Computed values

clean TiN (100) facet, tricarbonyl(trimethylenemethane)ruthenium adsorbed on a full inhibitor layer of 1,3-diisopropylimidazol-2-ylidene (bound by IiPr → C9H15N2* + ½ H2; 1.7 per nm²), 1.78 nm² periodic slab model by transition-state theory on r2SCAN+rVV10 (remark: not checked against measurements; its electronic state is in doubt; with estimated vibrations) => Arrhenius activation energy of molecular desorption (250 °C) 0.87 eV, log10 of the prefactor of molecular desorption in s⁻¹ (250 °C) 19.3, log10 of the rate constant of molecular desorption in s⁻¹ (150 °C) 9.0, log10 of the rate constant of molecular desorption in s⁻¹ (250 °C) 11.0, log10 of the rate constant of molecular desorption in s⁻¹ (350 °C) 12.3
amorphous SiO2 dried to 1.4 free OH per nm², with strained Si atoms exposed, reaction Mo(PhEt)2 → Mo(PhEt)* + PhEt (with further changes of bonds; Mo(PhEt)2 = bis(ethylbenzene)molybdenum), 1.45 nm² periodic slab model by HSE06-D3(BJ)//r2SCAN+rVV10 (remark: not checked against measurements; one patch of a glass that a learned potential made; other bonds change too; the slab has a lower form) => reaction energy (from the separated reactants to the adsorbed products) -0.89 eV, reaction energy (from the separated reactants to the separated products) -0.10 eV, desorption energy of the gaseous product 0.79 eV
OH-covered Cu2O(100) (5.6 bridging OH per nm²), a model for native Cu oxide, reaction O-H* + hexyne → O-(hexyne·H)* (with one of the surface's O pulled off it and onto the C; hexyne = 3-hexyne), 1.43 nm² periodic slab model by HSE06-D3(BJ)//r2SCAN+rVV10 (remark: not checked against measurements) => reaction energy (from the separated reactants to the adsorbed products) -1.50 eV
bare Cu(111), reaction AlH3(NMe3) → AlH3* + NMe3* (AlH3(NMe3) = trihydrido(trimethylamine)aluminium) at a full inhibitor layer of butanethiol (bound by BuSH → C4H9S* + ½ H2; 6.1 per nm²), less one molecule per cell,, 1.48 nm² cell by r2SCAN+rVV10 (remark: not checked against measurements; other bonds change too) => reaction energy (from the separated reactants to the adsorbed products) -0.87 eV
clean tungsten (110) surface, dicarbonyl(methylcyclopentadienyl)(nitrosyl)molybdenum adsorbed on a full inhibitor layer of butanethiol (bound by BuSH → C4H9S* + ½ H2; 6.1 per nm²), 1.48 nm² periodic slab model by transition-state theory on optB88-vdW//r2SCAN+rVV10 (remark: not checked against measurements; with estimated vibrations) => log10 of the rate constant of molecular desorption in s⁻¹ (150 °C) 12.3
clean ruthenium (0001) surface, reaction RuO4 → RuO3* + O* at a full inhibitor layer of acetic acid (bound by AcOH → C2H3O2* + ½ H2; 7.6 per nm²), 1.57 nm² periodic slab model by r2SCAN+rVV10 (remark: not checked against measurements; from a constrained structure, not a true saddle; the inhibitors move aside, over an unknown barrier; the top may be a constrained point on the way into the layer) => transition-state energy (relative to the separated reactants) -0.17 eV, shift of the transition-state energy by the inhibitor (inhibited less uninhibited surface, each at its best site) 5.09 eV
bare copper(111) versus amorphous Al2O3, OH coverage 7.2 nm⁻², initial uptake of (cyclopentadienyl)trimethoxohafnium with no inhibitor, precursor partial pressure 10 Pa by transition-state theory on optB88-vdW//r2SCAN+rVV10 (no better than guessing on published processes) (remark: r2SCAN+rVV10 missed its lab check on sticking probabilities; first steps on ideal surfaces, not a film's selectivity; one patch of a glass that a learned potential made; the slab has a lower form; this approach missed its lab check on selectivity) => log10 of the uptake rate on Cu(111) over that on Al2O3 (250 °C) -6.0
a-Al2O3 with an OH site density of 7.2 sites/nm², reaction O-H* + WCl5 → O-WCl4* + HCl at a full inhibitor layer of acetylacetone (enol) (bound by Hacac + OH* → C5H7O2* + H2O; 3.6 per nm²), less one molecule per cell,, A = 1.11 nm², P = 10 Pa by transition-state theory on HSE06-D3(BJ)//r2SCAN+rVV10 (remark: not checked against measurements; from a constrained structure, not a true saddle; one patch of a glass that a learned potential made; the slab has a lower form; the top may be a constrained point on the way into the layer; with estimated vibrations) => log10 of the reaction probability per collision (400 °C) -0.2
amorphous WO3 with 4.1 OH/nm² (native-oxide model for W) after O-H* + MoOF4 → O-MoOF3* + HF, H2 adsorbed, A = 1.46 nm², P = 10 Pa by transition-state theory on optB88-vdW//r2SCAN+rVV10 (remark: not checked against measurements; one patch of a glass that a learned potential made; the precursor's own reaction is doubtful) => log10 of the equilibrium fractional coverage by the intact molecule, ignoring reactions (250 °C) -6.3
a-HfO2 (F coverage: 6.7 nm⁻²), MoCl5 adsorbed, 1.19 nm² periodic slab model by HSE06-D3(BJ)//r2SCAN+rVV10 (remark: not checked against measurements; one patch of a glass that a learned potential made; the slab has a lower form) => molecular adsorption energy (negative if bound) -1.88 eV
bare cubic TaN(100), distorted, reaction C4H12NSi* + NH3 → C4H14N2Si + H* at a full inhibitor layer of bis(dimethylamino)dimethylsilane (bound by SiMe2(NMe2)2 → SiC4H12N* + C2H6N*; 1.3 per nm²), 1.54 nm² cell, gas at 10 Pa by transition-state theory on optB88-vdW//r2SCAN+rVV10 (remark: r2SCAN+rVV10 missed its lab check on layers' densities and losses; a structure isn't fully relaxed; from a constrained structure, not a true saddle; its electronic state is in doubt; the ideal slab's distortion is peculiar to this cell; with estimated vibrations) => log10 of the net rate per site in s⁻¹, ignoring competing reactions (150 °C) -18.9, log10 of the net rate per site in s⁻¹, ignoring competing reactions (250 °C) -14.7, log10 of the net rate per site in s⁻¹, ignoring competing reactions (350 °C) -11.8, log10 of the net rate per site in s⁻¹, ignoring competing reactions (450 °C) -9.7
clean cobalt (0001) surface, reaction Co(CO)3(NO) → Co(CO)2(NO)* + CO*, 0.84 nm² periodic slab model by r2SCAN+rVV10 => Bader charge of the reacting C atom at the transition state 0.83 e
monoclinic ZrO2(-111), hydroxylated (4.5 bridging OH per nm²), reaction [C2H5O]* + Ru(tmm)(CO)3 → [C2H5O]Ru(tmm)(CO)2* + CO (Ru(tmm)(CO)3 = tricarbonyl(trimethylenemethane)ruthenium) at a full inhibitor layer of ethanol (bound by EtOH + OH* → C2H5O* + H2O; 4.5 per nm²), 1.33 nm² periodic slab model by rev-vdW-DF2//r2SCAN+rVV10 (remark: not checked against measurements) => reaction energy (from the separated reactants to the adsorbed products) 1.62 eV, reaction energy (from the separated reactants to the separated products) 1.63 eV
amorphous Ta2O5 with 4.7 OH/nm² after CpRu(CO)2Et reacts as O-H* + RuCpEt(CO)2 → O-Ru(C5H5)(CO)2* + C2H6, reaction Ru(C5H5)(CO)2* + H2 → RuH(CO)2* + CpH, 1.27 nm² periodic slab model by r2SCAN+rVV10 (remark: not checked against measurements; one patch of a glass that a learned potential made; other bonds change too; the gaseous product is hardly bound there; the slab has a lower form) => reaction energy (from the separated reactants to the adsorbed products) 1.13 eV
Si(100)-(2×1) with H-Si-Si-H surface dimers (one H per dimer atom), reaction SnCl4 → SnCl3* + Cl*, A = 1.18 nm², P = 10 Pa by transition-state theory on r2SCAN+rVV10 (remark: this method missed its lab check on sticking probabilities; an approximate top, which may be no true saddle; with estimated vibrations) => log10 of the prefactor of the reaction from the adsorbed state in s⁻¹ (250 °C) 12.8, log10 of the rate constant of the reaction from the adsorbed state in s⁻¹ (250 °C) -0.1
Ru(0001) surface covered by disordered RuO2 with 3.8 OH/nm² (Ru native-oxide model), reaction O-H* + Ru(EtCp)2 → O-Ru(EtCp)* + EtCpH (Ru(EtCp)2 = bis(ethylcyclopentadienyl)ruthenium) at a full inhibitor layer of butylphosphonic acid (bound by BuPO3H2 + OH* → PC4H10O3* + H2O; 3.8 per nm²), less one molecule per cell,, A = 1.57 nm², P = 10 Pa by transition-state theory on r2SCAN+rVV10 (remark: not checked against measurements; from a constrained structure, not a true saddle; its electronic state is in doubt; one patch of a glass that a learned potential made; the final products' energy is unknown; the reference layer relaxed to a lower form; with estimated vibrations) => log10 of the net rate per site in s⁻¹, ignoring competing reactions (150 °C) -56.6, log10 of the net rate per site in s⁻¹, ignoring competing reactions (250 °C) -46.1, log10 of the net rate per site in s⁻¹, ignoring competing reactions (350 °C) -39.0